First-principles data

- amorphous-phase InGaZnO$_{4}$, O atom (bonded to 3 In; 3.03 Å from the defect) at interstitial H (charge +1; as a hydroxyl; nearest metals In at 2.5 Å, Ga at 2.5 Å, Zn at 2.5 Å, In at 2.5 Å and In at 3.0 Å): r2SCAN (remark: such values missed their lab check; a learned potential made the glass) quadrupole coupling C_Q of ¹⁷O 5.24 MHz, field-gradient asymmetry η 0.61